| crystal | space group | theory | remark | result |
|---|---|---|---|---|
| Pd$_{3}$Pt$_{3}$Ga$_{2}$Si | P$\bar{6}$2m, no. 189 | PBE | - | shear modulus 41.3 GPa; Young's modulus 115 GPa |
| NaAlTe2 | Pna21 | HSE06 | - | theoretical band gap 3.2 eV |
| Ba$_{4}$Cu$_{2}$HgZnO$_{8}$ | I4/mmm, no. 139 | a study of an altermagnet's splitting in HSE06 (with r2SCAN's k-mesh correction) | from a coarse k-mesh | mean altermagnetic splitting in HSE06 0.079 eV |
| KCo$_{2}$AsTe | I4mm, no. 107 | r2SCAN | - | energy of formation -0.3 eV per atom |
| antiperovskite Fe$_{3}$SnC | Pm$\bar{3}$m, no. 221 | r2SCAN | - | energy of formation 0.2 eV per atom |
| HgGeB$_{2}$O$_{6}$ | I2$_{1}$2$_{1}$2$_{1}$, no. 24 | PBE | - | density 1.81 g/cm³; cohesive energy 5.21 eV/atom |
| MnCrO$_{3}$ | R3, no. 146 | r2SCAN+U | - | net moment 0.4 μB per atom |
| Gd$_{3}$Co$_{8}$B$_{6}$ | Fmmm, no. 69 | r2SCAN | - | energy of formation -0.4 eV per atom |